Computed values

Calculations on an O atom (bonded to 1 In, 2 Ga and 1 Zn at 1.86 to 2.22 Å) in a-InGaZnO₄ obtained at a quenching rate of 270 K ps⁻¹ (pristine structure from quench run 1) with LAK on r2SCAN geometries (remark: such values missed their lab check; a learned potential made the glass) yield a quadrupole coupling C_Q of ¹⁷O of -3.41 MHz.